First-principles data

According to PBE+D3(BJ), NbS2 (space group P63mc) has a density of 4.679 g/cm³, a mean distance to the nearest neighbour of 2.467 Å, a lattice constant a of 3.317 Å, a lattice constant c of 11.70 Å and a mean distance from the Nb site to its 6 nearest neighbours of 2.467 Å. Experiment gives NbS2 (rhombohedral, R3m) a density of 4.4 g/cm³ (298 K). According to DFT (PBEsol), B2NSb (space group R3m) has a density of 5.513 g/cm³, a mean distance to the nearest neighbour of 1.774 Å, a lattice constant a of 3.193 Å, a lattice constant c of 16.10 Å and a mean distance from the Sb site to its 4 nearest neighbours of 2.184 Å. At the DFT (PBE) level, W4Ta2HfN7 (space group C2/m) shows a density of 14.90 g/cm³, a mean distance to the nearest neighbour of 2.153 Å, a lattice constant a of 10.33 Å, a lattice constant b of 2.967 Å, a lattice constant c of 10.13 Å and a β of the conventional cell of 99.55 °. According to r2SCAN+rVV10, InB3N2As2 (space group P3m1) has a density of 5.317 g/cm³, a mean distance to the nearest neighbour of 1.973 Å, a lattice constant a of 3.192 Å, a lattice constant c of 11.51 Å and a mean distance from the In site to its 3 nearest neighbours of 2.070 Å.